First-principles data

Crystal & Space group & Case & Functional & Result \\
\hline
BaHBr2 & P2/m, monoclinic & neutral bromine vacancy (V_Br) (14-fold site), 32-atom supercell, referenced to the pure elements & PBEsol & formation energy 4.09 eV \\
ordered Zr0.5Ti0.5I2 & Cm, monoclinic & - & rVV10 & bulk modulus 28 GPa \\
PtNiZn3 & C2/c, monoclinic & - & r2SCAN+rVV10 & formation energy -0.37 eV/atom \\
Ba3Pb5O8 & I4mm, tetragonal & - & B3PW91 & theoretical band gap 2.79 eV \\